Simulation summary

LiNi8Ga3O16 (Pm) by r2SCAN+U => V/N 9.7 Å3/atom